Calculated properties

Task: estimate the r2SCAN result for HgBe<sub>3</sub>S<sub>2</sub>Se<sub>2</sub> in Pmm2 (-2% biaxial strain parallel to (010)).
Answer: longest Be–neighbour distance in the first coordination sphere 2.244 angstrom and ε<sub>zz</sub> (z normal to the (010) plane) 1.395 %

Task: estimate the PBE+D3(BJ) result for Be<sub>3</sub>CS in P3m1 ((0001) plane strained biaxially by -3.6%, remaining dimensions unchanged) (remark: doubtful).
Answer: longest Be–neighbour distance in the first coordination sphere 2.362 angstrom

Task: estimate the r²SCAN+D3(BJ) result for ordered BeI<sub>1.25</sub>Br<sub>0.75</sub> in P1 (at p = 1 GPa).
Answer: longest Be–neighbour distance in the first coordination sphere 2.410 angstrom and ΔV/V<sub>0</sub> -8.110 %